First-principles data

| Formula | Symmetry | Method | Remark | Result |
|---|---|---|---|---|
| trigonal Zn₁₃Ir₂₃Co₁₂ | P3m1 | r2SCAN | the magnetic order is undecided | largest site-resolved magnetic moment 2.18 μB; μ_0M_s 0.00 T; absolute spin polarisation at the Fermi level 0.00 %; energy gain of the FM state over the most stable alternative spin configuration -2 meV per magnetic atom |
| Ba24HgHf5O36 | P-3 | r2SCAN0 | the magnetic order is undecided | largest site-resolved magnetic moment 0.34 μB; μ_0M_s 0.02 T; energy gain of the FM state over the most stable alternative spin configuration 221 meV per magnetic atom |
| Mn6VSi11O30 | P1 | r2SCAN+U | the magnetic order is undecided | largest site-resolved magnetic moment 4.21 μB; μ_0M_s 0.02 T; energy gain of the FM state over the most stable alternative spin configuration -3 meV per magnetic atom |
| monoclinic Hf₄Sc₄C₇ | P2/m | r2SCAN | the magnetic order is undecided | largest site-resolved magnetic moment 0.06 μB; μ_0M_s 0.05 T; absolute spin polarisation at the Fermi level 12 % |